Simulation summary

Within one-shot HSE06 on r2SCAN+rVV10 orbitals and geometries, a 6-cation-layer (101̄1) free-standing slab of La₂O₃ in the hexagonal P-3m1 phase (indexing cell 3.9 × 3.9 × 6.1 Å, surface cell 2×1, H₂O coverage per face: 5 per 55 Å²) (remark: not checked against measurements) is found to have an energy with respect to hexagonal bulk (P-3m1) and isolated H₂O molecules at 0 K of -236.3 meV per cation.